Simulation summary

Crystal & Symmetry & Case & Functional & Wavenumber of the lowest-lying optical phonon at the Brillouin zone centre (negative if imaginary) [cm-1] \\
\hline
barium manganese tungsten oxide (BaMnWO6) & P312, #149 & -2% axial strain in the [11-20] direction & CHGNet 0.3.0 (machine-learned potential) & 69.04 \\